Calculated properties

| crystal | space group | system | method | remark | result | lab value |
|---|---|---|---|---|---|---|
| yellow-phase cesium tin triiodide(012) surface | Pnma, No. 62 | - | r2SCAN+rVV10 | - | E_surf 0.24 J/m^2 | - |
| LaCoN3 | C2/m | (110) surface, no spin | DFT-r2SCAN | - | E_surf 0.72 J/m^2 | - |
| tetragonal HfBa₂S₄(110) surface | I4/mmm, No. 139 | - | DFT-r2SCAN | - | E_surf 0.52 J/m^2 | - |
| SrNb2O4 | Pbcm | - | DFT-HSE06 | - | computed smallest direct gap 2.22 eV | - |
| tetragonal ordered Mg₀.₅Hg₀.₅SiP₂ | I-4, No. 82 | - | DFT-HSE06 | - | computed band gap 2.20 eV | - |
| Ca2Pd3Cu | R-3m | (02-21) surface | DFT-r2SCAN | - | work function 3.42 eV | - |
| Ni3Fe4(PO4)6 | P-1 | neutral O vacancy | r2SCAN+U | - | net magnetic moment of the vacancy supercell relative to the pristine supercell 0.00 μ_B | - |
| monoclinic IrBi₇Ag₈F₃₂ | C2/m, No. 12 | non-spin-polarized | r2SCAN0 | - | volume 15.0 Å³ per atom | - |
| tetragonal ordered In₀.₈₇₅Ga₀.₁₂₅Sb(100) surface | P-4m2, No. 115 | - | r2SCAN+rVV10 | - | semilocal electron affinity χ = E_vac − E_C 4.28 eV; ionization potential (semilocal DFT) 4.62 eV | - |
| 2H-zinc(II) sulfide | - | - | DFT-HSE06 | - | computed smallest direct gap 3.49 eV | band gap = 3.89 eV (2H) |
| orthorhombic perovskite calcium titanium oxide(112) surface | - | - | DFT-r2SCAN | - | E_surf 1.17 J/m^2 | - |
| orthorhombic MnBa₂Se₃ | Pnma, No. 62 | - | r2SCAN+rVV10 | - | computed band gap 1.87 eV | - |
| spinel manganese gallate | - | - | DFT-HSE06 | - | ε(0) 10.6 | - |
| Ti4ZnN2 | R-3m | (10-17) surface | DFT-r2SCAN | - | work function 3.72 eV | - |
| monoclinic Ir₂Ti₆CrSr₇O₂₄ | Cm, No. 8 | - | DFT-HSE06 | the magnetic order is undecided | total magnetic moment per atom 0.05 μB/atom | - |
| orthorhombic Ta₂HfC₂ | Immm, No. 71 | Si interstitial | DFT-r2SCAN | - | Si–host binding energy for a single guest atom -1.32 eV; volume change on inserting one Si atom 12.2 Å^3; total magnetic moment of the cell with one extra Si atom relative to the pristine cell 0.00 μ_B | - |
| Cu2Ga2TeSe3 | C2 | - | r2SCAN+rVV10 | - | volume 22.8 Å³ per atom | - |
| monoclinic Cr₂Ta₂C₃ | C2/m, No. 12 | - | DFT-PBEsol | - | formation enthalpy -0.47 eV atom⁻¹ | - |
| monoclinic KSbS₂ | C2/c, No. 15 | neutral S vacancy, S-rich | DFT-r2SCAN | - | formation energy E_f 1.75 eV | - |
| Gd3Pt | Pnma | (010) surface | DFT-r2SCAN | - | E_surf 0.94 J/m^2 | - |
| trigonal MnCaTeO₆ | P312, No. 149 | - | r2SCAN+U | - | incompressibility 116 GPa | - |
| ScTaO4 | Pbcn | - | DFT-r2SCAN | - | total magnetic moment per atom 0.00 μB/atom | - |
| inverse perovskite PbCa₃O(211) surface | - | - | DFT-r2SCAN | - | E_surf 0.94 J/m^2 | - |
| monoclinic TaLi₅O₅ | C2/m, No. 12 | substitutional Ti on the Ta site | r2SCAN, against HSE06's band edges | - | donor level below the CBM 4.44 eV; defect-related photoluminescence (PL) peak energy 2.87 eV; classical capture barrier 1.48 eV | - |
| hexagonal Pb₂RuHf₆(10-10) surface | P-62m, No. 189 | - | DFT-r2SCAN | - | E_surf 1.41 J/m^2 | - |
| rhombohedral VGaF₆(01-12) surface | R-3, No. 148 | - | HSE06, as a correction to r2SCAN+rVV10 | - | ionization energy (HSE06) 9.35 eV; EA (HSE06, most stable surface) 5.61 eV | - |
| monoclinic Al₃Ga₂O₈ | C2/m, No. 12 | - | DFT-r2SCAN | - | theoretical density 4.57 g cm⁻³; ΔE vs. competing phases 94 meV per atom; cohesive energy 5.63 eV atom⁻¹; density of states at the Fermi level 0.25 per eV per atom | - |
| triclinic Cd₁₅Mg₈PbS₂₄(11-1) surface | P1, No. 1 | - | DFT-r2SCAN | - | E_surf 0.45 J/m^2 | - |
| rhombohedral Rb₂GeTeO₆ | R3, No. 146 | - | G0W0 from r2SCAN | - | computed G₀W₀ gap 5.64 eV | - |
| orthorhombic perovskite CrCaO₃ | - | - | r2SCAN+U+rVV10 | - | shear modulus G 110 GPa; Young's modulus of elasticity 278 GPa | - |
| hexagonal Bi₃CuZr₅ | P6₃/mcm, No. 193 | - | DFT-r2SCAN | - | incompressibility 112 GPa | - |
| Ba2MgCu2 | Immm | (001) surface | DFT-r2SCAN | - | E_surf 0.48 J/m^2 | - |